the gas-phase dissociation SbPhCl2 → SbPhCl + Cl was studied in ωB97M-V//ωB97X-D3(BJ) (remark: not checked against measurements), where its energy required to break the bond at T = 0 K equals 3.37 eV.
Within B2GP-PLYP-D3(BJ)//ωB97X-D3(BJ), the gas-phase dissociation CuCp(py) → Cu(py) + Cp (py: pyridine) (remark: not checked against measurements) is found to have an energy required to break the bond at T = 0 K of 3.44 eV.